Simulation summary

gaseous SiHFClI, name: chlorofluoroiodosilane by r2SCAN-D4//ωB97X-D3(BJ) -> IE_ad 9.78 eV
ZrO2 (polar orthorhombic, Pca2_1) with Si on 6.25% of cation sites, dopants filling adjacent cation planes in turn, the planes perpendicular to the orthorhombic c axis of the polar phase, zero stress, Zr30Si2O64 supercell, lowest-energy unconstrained polarization switching path found for 32 formula units by HSE06 on r2SCAN+rVV10 geometries -> calculated bandgap energy (at the transition state) 5.38 eV
Al+Ta co-substituted HfO2 with the tetragonal P42/nmc structure (cation-site fractions: 6.25% Al, 6.25% Ta), zero pressure, one Hf28Al2Ta2O64 SQS by DFT-LDA (remark: the same calculation in r2SCAN+rVV10 missed its lab check; the tetragonal cell is distorted, and is tetragonal only on average) -> energy relative to the polar o-phase (Pca2_1) 29.6 meV per formula unit
transition state for diffusion of F into the Si-terminated C54-TiSi2(111) surface, axes a < b < c, 1.5 F atoms/nm², between its most stable site up to 2.15 Å deep and that 2.15 to 4.3 Å deep by rev-vdW-DF2 (remark: the clean surface is partly reconstructed) -> F height above the topmost atoms of the clean surface -2.40 Å, d_min(F–Si) 1.78 Å, d_min(F–Ti) 1.95 Å, net Bader charge of F -0.94 e
gas-phase dissociation InMe2(tBu) → InMe(tBu) + CH3 by r2SCAN-D4//ωB97X-D3(BJ) (remark: not checked against measurements) -> dissociation energy at 0 K 2.32 eV
amorphous In-Ga-Zn oxide (In:Ga:Zn = 1:1:2), defect-free, quenched sample 6 by LAK ΔSCF on r2SCAN geometries (remark: such values missed their lab check; a learned potential made the glass) -> change in the mean O 1s − In 3d binding energy difference relative to crystalline In2O3 0.06 eV, offset of the mean oxygen 1s minus gallium 2p binding-energy difference from the crystalline beta-Ga2O3 value -0.34 eV, change in the mean O 1s − Zn 2p binding energy difference relative to crystalline ZnO -0.37 eV
unpassivated NiAl(110) surface, removal of one surface atom as Ni(g), surface unit cell of 0.92 nm² by RPBE//r2SCAN+rVV10 (remark: not checked against measurements; an upper bound) -> energy required for removal at the least strongly held site found, any ligands being taken from the surface 5.21 eV
NH3/Ni(111) by rev-vdW-DF2 -> nearest surface Ni distance from adsorbate N 2.01 Å, adsorbate N–H bond length 1.02 Å
copper (space group No. 225), W on Cu's site at the extrinsic stacking fault on (111) by r2SCAN meta-GGA (remark: not checked against measurements) -> segregation energy at the site closest to the fault plane (negative = bound) -0.004 eV, ΔE_seg (most favorable site near the fault, negative = segregation favored) -0.010 eV
clean GaN(10-10) surface with an adsorbed Al_2 cluster, minimum-energy configuration found, non-reacted with the surface by DFT (PBEsol) (remark: the same calculation in r2SCAN+rVV10 missed its lab check) -> energy gain per atom on clustering of isolated adatoms (positive if clustering is favourable) 0.40 eV, single-atom removal energy, referenced to an isolated adatom on the surface 0.81 eV, formation energy per atom relative to the bulk metal 0.45 eV, Eb = (E_slab + n E_atom − E_cluster/slab)/n 3.36 eV
gas-phase reaction Sn(NEtMe)2 → Sn(NEtMe) + NEtMe by a collision-limit estimate on ωB97M-V//PBE0-D3(BJ) (remark: not checked against measurements) -> log10 of an upper bound on the high-pressure rate constant in s⁻¹ at 200 °C -6.7, log10 of an upper bound on the high-pressure rate constant in s⁻¹ at 300 °C -1.9, log10 of an upper bound on the high-pressure rate constant in s⁻¹ at 400 °C 1.4
gaseous 2-C5F8, name: octafluoro-2-pentyne by ωB97M-V//ωB97X-D3(BJ) -> vertical ionisation energy (VIE) 12.33 eV, IE_ad 11.67 eV, AEA 1.05 eV